Simulation summary

Formula, Space group, Functional, Result
monoclinic Bi4O5I2, P21, r2SCAN + spin-orbit coupling, spin splitting of the valence band 15 meV; spin-splitting energy ΔE (CB) 62 meV; conduction-band spin-splitting coefficient α 0.57 eV Å
trigonal Ta3SI7, P3m1, r2SCAN + spin-orbit coupling, spin splitting of the valence band 27 meV; spin-splitting parameter α of the valence band 0.18 eV Å; spin-splitting energy ΔE (CB) 12 meV; conduction-band spin-splitting coefficient α 0.15 eV Å
LiSr2AtO6, C2/m, r2SCAN + spin-orbit coupling, spin splitting of the valence band 0.00 meV; spin-splitting parameter α of the valence band 0.00 eV Å; spin-splitting energy ΔE (CB) 0.00 meV; conduction-band spin-splitting coefficient α 0.00 eV Å
rhombohedral CdTi(SO4)3, R3c, r2SCAN + spin-orbit coupling, spin splitting of the valence band 2 meV; spin-splitting energy ΔE (CB) 0.00 meV
PbTiO3, P21/m, r2SCAN + spin-orbit coupling, spin splitting of the valence band 0.00 meV; spin-splitting parameter α of the valence band 0.00 eV Å; spin-splitting energy ΔE (CB) 0.00 meV; conduction-band spin-splitting coefficient α 0.00 eV Å
Ta2FeRuAs2, Pm, r2SCAN + spin-orbit coupling, spin splitting of the valence band 4 meV; spin-splitting parameter α of the valence band 0.12 eV Å; spin-splitting energy ΔE (CB) 0.00 meV
hexagonal Cs3OsN3, P63/m, r2SCAN + spin-orbit coupling, spin splitting of the valence band 0.00 meV; spin-splitting parameter α of the valence band 0.00 eV Å; spin-splitting energy ΔE (CB) 0.00 meV; conduction-band spin-splitting coefficient α 0.00 eV Å
monoclinic Ca3(SO4)3·2H2O, C2, r2SCAN + spin-orbit coupling, spin splitting of the valence band 0.00 meV; spin-splitting energy ΔE (CB) 0.00 meV